## hydroxyl-terminated α-Al2O3(0001) at a bridging OH coverage of 15.3 nm⁻², C atom (in C13H17HfO; bonded to 3 H and O) of the adsorbed product of the step O-H* + Hf(MeCp)2Me(OMe) → O-Hf(MeCp)2(OMe)* + CH4, θ = 0.73 nm⁻²
HSE06 ΔSCF on r2SCAN+rVV10 geometries results
remark: not checked against measurements; the product may have lower forms
core-level C 1s binding-energy shift (relative to C bonded to 3 H and O in gaseous Hf(MeCp)2Me(OMe)): -1.19 eV

## SiCl3N(CH3)2 adsorbed on Co/Si-terminated CoSi(100)
optB88-vdW//rev-vdW-DF2 results
remark: the same calculation in rev-vdW-DF2 missed its lab check; an adsorbed state has a lower form, perhaps behind a barrier
chemisorption or physisorption energy (negative if bound): -1.12 eV
formation energy with gas-phase CH4, NH3, SiH4, HCl and H2 molecules as reference: -2.33 eV